Formula, Symmetry, System, Functional, Remark, Result, experiment
NbSn2S2Se4, P3m1, -, DFT (LDA), -, density of states within about 0.2 eV of the Fermi level 0.292 states/eV per atom, -
tetragonal ZrTi2InB, P4/mmm, -, DFT-PBEsol, -, bulk modulus 130 GPa, -
half-Heusler MnCoTe, -, -, DFT-PBEsol, -, calculated band gap 0.00 eV, -
orthorhombic In4PSb3, Amm2, in the Ga4PSb3 lattice, DFT-r2SCAN, "doubtful: the cells may differ in a second way, such as a distortion that only some of them made, so their differences needn't come from the stated change", calculated smallest direct gap 0.404 eV, -
tetragonal ZrAl2Si, I-4m2, -, MACE-MPA-0 (machine-learned potential), -, energy of formation -0.44 eV/atom, -
cubic HfNb3, Fm-3m, -, OFR2, -, volume 18.5 Å³/atom, -
hexagonal LaRuZn, P-6m2, -, optB88-vdW, -, density of states within about 0.2 eV of the Fermi level 0.622 states/eV per atom, -
monoclinic Cd2HfO4, C2/m, -, PET-MAD-S 1.6 (machine-learned potential), without LO-TO splitting, top optical phonon 686 cm-1, -
CsPtH2, Cmcm, -, OFR2, "doubtful: the k-mesh, or the interpolation on it, may be too coarse", density of states within about 0.2 eV of the Fermi level 0.097 states/eV per atom, -
trigonal GaAl5N3As3, P3m1, -, rMGGAC, -, density of states within about 0.4 eV of the Fermi level 0.045 states/eV per atom, -
triclinic CsSnGaF6, P1, uniaxial strain ε = -2.4% along [001], CAM-B3LYP, -, "energy relative to the unstrained cell 0.527 meV/atom; uniaxial stress, positive in tension -0.356 GPa", -
monoclinic Pb4Se2STe, Cm, uniaxial strain ε = +1% along [001], DFT-HSE06, -, lattice constant a 14.52 Å; lattice constant b 4.377 Å; lattice constant c 7.676 Å; density 7.935 g/cm³; mean distance to the nearest neighbour 3.041 Å; shortest distance from S to its first shell of neighbours 2.954 Å, -
ferroelectric orthorhombic HfO2, -, "(100) biaxial strain, ε = -1%", HSE06+BSE, -, refractive index at 589 nm with excitons 2.248, "unstrained HfO2 (phase not stated): refractive index 2.08 (at 600 nm, 298 K)"
trigonal YSc2In3N6, P-3m1, -, DFT-PBEsol, -, volume 12.4 Å³/atom, -
tetragonal BaRuP, P4/nmm, in the SrRuP lattice, DFT-r2SCAN, -, "density of states within about 0.2 eV of the Fermi level 0.722 states/eV per atom; Drude plasma energy (mean over directions) 2.788 eV; Drude plasma energy (in the basal plane) 2.864 eV; Drude plasma energy (along c) 2.630 eV; resistivity times mean free path, ρλ (mean over directions) 21.09 10⁻¹⁶ Ω m²; resistivity times mean free path, ρλ (in the basal plane) 20.63 10⁻¹⁶ Ω m²", -
Hf2Nb2C3N, Pmmm, -, DFT-PBEsol, -, energy of formation -1.02 eV/atom, -